When the reaction H2 → H* + H* (opening one of the surface's Si-Si bonds) on H/Si(100)-(2×1) at one H per dimer atom (supercell area of 1.18 nm²) is calculated with r2SCAN+rVV10, the H-Si distance at the transition state (a bond that the reaction forms, shorter of two) is 1.79 Å, the H-Si distance at the transition state (a bond that the reaction forms, longer of two) is 2.25 Å, the H-H distance at the transition state (a bond that the reaction breaks) is 0.88 Å, the Si-Si distance at the transition state (a bond that the reaction breaks) is 3.15 Å, the lower bound on the transition state's imaginary frequency is 1003 cm-1 and the zero-point correction to the transition-state energy (relative to the separated reactants) is 0.07 eV.